Relaxed structures from a DFT study of Co on Si's site in SiC (P63mc); 4H polytype, on the Si site with 4 C at 1.89 to 1.90 Å

They can include metastable forms, forms that only their symmetry keeps from distorting, and reference structures, such as a clean host or a free molecule. Many lattices were held, and may come from another functional. Learned potentials proposed many of the starting structures, and made any amorphous part.

A supercell with the defect (80 C, 1 Co and 79 Si atoms, charge +1), relaxed in r2SCAN:
160
Lattice="-6.1558 10.6622 0 7.6948 -2.6655 -10.0772 -12.3116 -5.3311 0" pbc="T T T"
Si -0.005 -5.329 -10.069
Si -1.539 -2.666 -10.076
Si 1.539 -2.66 -10.073
Si 4.62 -2.659 -10.074
Si -9.233 -0.001 -10.075
Si -6.159 -0.006 -10.074
Si -3.078 -0.008 -10.068
Si 0.006 -0.005 -10.073
Si 3.08 0 -10.076
Si -7.701 2.664 -10.073
Si 1.547 2.663 -10.074
Si 0.006 5.333 -10.07
C -6.156 -5.331 -8.191
C -3.079 -5.331 -8.19
C -7.696 -2.664 -8.191
C -4.617 -2.666 -8.19
C -1.538 -2.665 -8.189
C 1.539 -2.664 -8.187
C 4.618 -2.664 -8.187
C -9.233 0 -8.188
C -6.156 -0.001 -8.186
C -3.078 -0.003 -8.184
C 0.001 -0.001 -8.187
C 3.08 0 -8.187
C -10.772 2.664 -8.19
C -7.696 2.667 -8.185
C -4.613 2.668 -8.198
C -1.545 2.668 -8.2
C 1.54 2.666 -8.188
C -6.158 5.332 -8.184
C -3.078 5.327 -8.198
C 0.001 5.332 -8.187
Si -4.618 -6.222 -7.568
Si -6.159 -3.553 -7.568
Si -3.076 -3.553 -7.567
Si 0 -3.552 -7.556
Si -7.697 -0.889 -7.558
Si -4.618 -0.892 -7.559
Si -1.538 -0.889 -7.556
Si 1.541 -0.887 -7.555
Si 4.619 -0.886 -7.56
Si -9.235 1.776 -7.558
Si -6.158 1.776 -7.561
Si -3.079 1.775 -7.562
Si 0.001 1.777 -7.562
Si 3.078 1.777 -7.557
Si -7.699 4.444 -7.559
Si -4.618 4.443 -7.561
Si -1.539 4.443 -7.562
Si 1.54 4.442 -7.556
Si -3.077 7.111 -7.561
Si 0.001 7.109 -7.557
C -7.692 -6.217 -5.657
C -9.235 -3.553 -5.662
C -6.16 -3.552 -5.67
C -3.076 -3.551 -5.669
C -10.774 -0.888 -5.663
C -7.696 -0.888 -5.662
C -4.619 -0.892 -5.657
C -1.539 -0.889 -5.662
C 1.542 -0.887 -5.66
C -12.312 1.777 -5.663
C -9.235 1.777 -5.662
C -6.156 1.778 -5.664
C -3.082 1.775 -5.666
C -0.004 1.778 -5.667
C -10.774 4.439 -5.67
C -7.699 4.445 -5.656
C -4.62 4.443 -5.665
C -1.543 4.442 -5.667
C -6.155 7.11 -5.661
C -3.077 7.109 -5.664
Si -6.143 -5.323 -5.062
Si -4.619 -2.679 -5.063
Si -9.248 5.339 -5.063
Si -9.231 -5.327 -5.039
Si -7.699 -2.663 -5.042
Si -1.535 -2.663 -5.041
Si -9.236 -0.001 -5.04
Si -6.158 -0.001 -5.041
Si -3.077 -0.003 -5.04
Si 0.002 0.002 -5.041
Si -13.847 2.666 -5.039
Si -10.773 2.661 -5.042
Si -7.698 2.665 -5.041
Si -4.617 2.666 -5.04
Si -1.542 2.665 -5.042
Si 1.537 2.667 -5.041
Si -6.156 5.334 -5.04
Si -3.079 5.332 -5.041
Si -0.002 5.329 -5.041
Si -4.614 7.999 -5.039
C -10.775 -2.666 -3.152
C -4.617 -2.664 -3.151
C -12.316 -0.004 -3.152
C -6.153 -0.002 -3.151
C -3.081 -0.007 -3.151
C 0.005 0.001 -3.152
C -10.774 2.656 -3.151
C -7.696 2.669 -3.151
C -4.618 2.665 -3.151
C -1.544 2.661 -3.153
C -9.235 5.329 -3.151
C -6.162 5.331 -3.15
C -3.08 5.333 -3.152
C -7.687 7.999 -3.15
C -9.225 -5.331 -3.149
C -7.701 -2.662 -3.15
C -9.235 -0.002 -3.15
C -13.845 2.672 -3.149
C -12.308 5.332 -3.149
C -4.611 7.998 -3.15
Si -10.771 -4.439 -2.517
Si -7.701 -4.422 -2.502
Si -12.315 -1.781 -2.52
Si -9.242 -1.775 -2.518
Si -6.18 -1.781 -2.501
Si -3.054 -1.782 -2.502
Si -13.849 0.886 -2.517
Si -10.775 0.877 -2.518
Si -7.701 0.884 -2.513
Si -4.615 0.888 -2.515
Si -1.535 0.886 -2.518
Si -12.296 3.535 -2.502
Si -9.25 3.532 -2.502
Si -15.384 3.555 -2.514
Si -6.155 3.554 -2.515
Si -3.078 3.553 -2.519
Co -10.769 6.222 -2.535
Si -7.684 6.239 -2.502
Si -4.615 6.223 -2.516
Si -6.145 8.889 -2.518
C -10.773 -4.443 -0.624
C -12.311 -1.778 -0.626
C -9.234 -1.778 -0.624
C -6.161 -1.773 -0.619
C -13.85 0.886 -0.624
C -10.772 0.886 -0.624
C -7.694 0.887 -0.623
C -4.616 0.888 -0.622
C -1.537 0.889 -0.625
C -12.311 3.545 -0.619
C -9.231 3.545 -0.62
C -15.387 3.554 -0.621
C -6.154 3.553 -0.622
C -3.077 3.553 -0.625
C -13.857 6.221 -0.619
C -10.772 6.219 -0.637
C -7.686 6.221 -0.62
C -4.614 6.22 -0.624
C -9.226 8.889 -0.62
C -6.153 8.885 -0.624
Si -10.774 -2.666 -0.002
Si -12.312 -0.003 -0.002
Si 0 -0.001 -0.001
Si -1.539 2.666 -0.003
Si -12.329 5.32 -0.013
Si -9.215 5.32 -0.014
Si -3.078 5.329 -0.002
Si -10.772 8.017 -0.012

A supercell with the defect (80 C, 1 Co and 80 Si atoms, charge -1), relaxed in r2SCAN:
161
Lattice="-6.1558 10.6622 0 7.6948 -2.6655 -10.0772 -12.3116 -5.3311 0" pbc="T T T"
Si -6.147 -5.336 -10.076
Si -0.008 -5.335 -10.073
Si -4.617 -2.665 -10.072
Si -1.538 -2.663 -10.073
Si 4.612 -2.666 -10.073
Si -9.233 0.01 -10.075
Si -6.155 -0.001 -10.072
Si -4.613 2.665 -10.071
Si -3.08 5.33 -10.076
Si -0.002 5.328 -10.073
Co -9.24 3.553 -8.796
C -6.172 -5.322 -8.192
C -7.693 -2.663 -8.189
C -4.619 -2.652 -8.184
C 1.533 -2.662 -8.189
C 4.596 -2.671 -8.187
C -1.536 -2.647 -8.186
C -9.233 -0.016 -8.192
C -6.145 -0.007 -8.185
C -3.076 0.002 -8.188
C 0.002 0.006 -8.192
C 3.075 0.002 -8.192
C -4.599 2.661 -8.184
C -1.536 2.661 -8.19
C 1.541 2.666 -8.192
C -6.14 5.341 -8.189
C -3.079 5.329 -8.187
C -0.014 5.317 -8.187
C -3.073 -5.221 -8.149
C -10.87 2.608 -8.149
C -7.599 2.616 -8.148
Si -6.153 -3.55 -7.56
Si -0.006 -3.548 -7.56
Si -7.69 -0.887 -7.56
Si -4.617 -0.888 -7.557
Si -1.537 -0.881 -7.561
Si 1.537 -0.886 -7.563
Si 4.613 -0.893 -7.563
Si -3.071 1.776 -7.558
Si 0.004 1.78 -7.563
Si 3.08 1.779 -7.563
Si -4.615 4.438 -7.558
Si -1.543 4.436 -7.559
Si 1.534 4.445 -7.563
Si -3.089 7.107 -7.559
Si -0.023 7.096 -7.551
Si -4.654 -6.2 -7.527
Si -3.078 -3.533 -7.55
Si -9.236 1.737 -7.526
Si -6.138 1.768 -7.549
Si -7.659 4.464 -7.526
C -7.694 -6.222 -5.669
C -9.233 -3.552 -5.67
C -6.155 -3.553 -5.663
C -3.08 -3.537 -5.653
C -10.775 -0.883 -5.669
C -7.695 -0.886 -5.663
C -4.617 -0.887 -5.66
C -1.54 -0.885 -5.668
C 1.537 -0.887 -5.67
C -12.33 1.769 -5.654
C -6.142 1.77 -5.651
C -3.075 1.776 -5.663
C 0.001 1.78 -5.67
C -4.619 4.441 -5.66
C -1.544 4.44 -5.663
C -6.161 7.11 -5.663
C -3.086 7.107 -5.663
C -9.236 1.776 -5.644
C -10.777 4.445 -5.644
C -7.692 4.446 -5.643
Si -6.157 -5.331 -5.035
Si -7.694 -2.664 -5.043
Si -4.617 -2.662 -5.035
Si -1.542 -2.661 -5.038
Si -9.235 0.001 -5.035
Si -6.153 0 -5.034
Si -3.078 0 -5.04
Si -0.003 0.002 -5.048
Si 3.081 -0.001 -5.048
Si -10.782 2.662 -5.044
Si -7.688 2.663 -5.043
Si -4.613 2.663 -5.035
Si -1.538 2.665 -5.042
Si 1.541 2.672 -5.049
Si -9.235 5.34 -5.044
Si -6.156 5.333 -5.033
Si -3.08 5.331 -5.039
Si -0.004 5.331 -5.038
Si -4.621 7.998 -5.043
Si -1.544 7.994 -5.038
C -9.23 -5.333 -3.17
C -10.772 -2.66 -3.171
C -7.695 -2.665 -3.156
C -12.312 -0.001 -3.151
C -3.08 -0.001 -3.152
C -0.005 -0.002 -3.17
C -13.853 2.666 -3.15
C -1.539 2.665 -3.156
C -7.695 7.998 -3.15
C -4.618 7.997 -3.156
C -4.62 -2.665 -3.145
C -9.234 -0.001 -3.149
C -6.157 -0.003 -3.146
C -10.776 2.664 -3.149
C -7.692 2.665 -3.149
C -4.614 2.666 -3.146
C -12.313 5.331 -3.149
C -9.234 5.333 -3.15
C -6.153 5.333 -3.146
C -3.077 5.331 -3.15
Si -10.773 -4.442 -2.544
Si -7.696 -4.442 -2.523
Si -12.31 -1.779 -2.524
Si -9.233 -1.779 -2.523
Si -6.158 -1.779 -2.514
Si -3.078 -1.777 -2.518
Si -13.849 0.889 -2.518
Si -10.773 0.887 -2.518
Si -7.695 0.889 -2.518
Si -4.617 0.887 -2.518
Si -1.538 0.888 -2.525
Si -15.391 3.556 -2.524
Si -12.313 3.554 -2.518
Si -9.234 3.553 -2.523
Si -6.154 3.554 -2.519
Si -3.074 3.553 -2.516
Si -10.773 6.218 -2.518
Si -7.695 6.22 -2.519
Si -4.615 6.222 -2.517
Si -6.155 8.887 -2.524
C -10.77 -4.441 -0.735
C -12.32 -1.767 -0.634
C -9.222 -1.766 -0.633
C -6.158 -1.779 -0.621
C -13.848 0.89 -0.624
C -10.772 0.888 -0.623
C -7.694 0.892 -0.624
C -4.62 0.887 -0.624
C -1.554 0.891 -0.634
C -15.385 3.542 -0.634
C -12.31 3.554 -0.623
C -9.233 3.553 -0.626
C -6.153 3.556 -0.625
C -3.074 3.554 -0.623
C -13.834 6.223 -0.632
C -10.769 6.218 -0.623
C -7.694 6.217 -0.625
C -4.613 6.223 -0.624
C -9.235 8.884 -0.623
C -6.16 8.871 -0.633
Si -10.772 -2.628 -0.025
Si -15.387 0.001 0
Si -6.159 -0.001 0
Si -0.033 -0.02 -0.025
Si -10.773 2.665 0.001
Si -7.693 2.667 -0.003
Si -4.614 2.666 -0.002
Si -15.357 5.314 -0.025
Si -9.232 5.329 -0.001
Si -6.152 5.334 -0.002
